Simulation summary

With r2SCAN+SOC, we obtain for IrRh2Pt [#119] a volume of 14.2 Å³/atom.

Calculations on pyrite-type platinum diantimonide [#205] (under biaxial strain of -2.25% in the (001) plane) with HSE06 yield a density of states within about 0.4 eV of the Fermi level of 0.075 states/eV per atom, an energy relative to the unstrained cell of 21.94 meV/atom and a mean in-plane stress, positive in tension of -7.219 GPa.

With rVV10, we obtain for Hg3Ga3Te2SeI3 [P31m] a formation energy of -0.42 eV/atom.

With PET-MAD-S 1.6 (machine-learned potential), we obtain for Ba2Tl2O5 [#46] (under biaxial strain of -2.4% in the (001) plane) a lowest optical phonon at the zone centre (negative if imaginary) of 56.74 cm⁻¹.

With HISS+SOC, we obtain for RbMg4Sb3 [#123] (pressurized to 2 GPa) a computed smallest direct gap of 1.447 eV.

With WC, we obtain for NaO2F2 [#12] a density of states within about 0.2 eV of the Fermi level of 0.417 states/eV per atom.

With r2SCAN, we obtain for Na2CdSTe [#156] a lowest optical phonon at the zone centre (negative if imaginary) of 76.55 cm⁻¹.

With PBEsol, we obtain for TaRhCoZn [I-4m2] (at 5 GPa) a volume of 13.1 Å³/atom.

Calculations on WIr7 [Fm-3m] with r2SCAN yield a density of 22.13 g/cm³, a mean distance to the nearest neighbour of 2.727 Å, a lattice constant a of 7.714 Å and a mean distance from the W site to its 12 nearest neighbours of 2.727 Å.

With LDA, we obtain for CaZnCN [#129] (remark: doubtful: it includes the strain energy of another functional's geometry) a formation energy of -0.38 eV/atom.

Calculations on ordered Ba0.25Ca0.75ZnGe [#12] (-2.4% strain applied along the [001] axis) with PET-OMAD-S (machine-learned potential) yield a lowest optical phonon at the zone centre (negative if imaginary) of 55.58 cm⁻¹.

With HSE06, we obtain for pyrite-type lead dioxide [#205] an energy relative to the Pnnm structure of 61.41 meV/atom.

Calculations on LaAu2Cd [#225] with r2SCAN yield a density of states within about 0.2 eV of the Fermi level of 0.770 states/eV per atom and a mean Fermi velocity of 5.606 10⁵ m/s.

With HISS, we obtain for Ba2HfMnO6 [#225] (remark: not the ground state) a Poisson's ratio (Hill average) of 0.229, a longitudinal speed of sound in a polycrystal of 6.775 km/s, a transverse speed of sound in a polycrystal of 4.018 km/s and an elastic Debye temperature of 566.0 K.

With M06-SX, we obtain for CuPtNiAl3 [#99] a density of states within about 0.2 eV of the Fermi level of 0.208 states/eV per atom.

Calculations on Pd2AgCu3 [P4/mmm] with optB86b-vdW yield a formation energy of -0.07 eV/atom.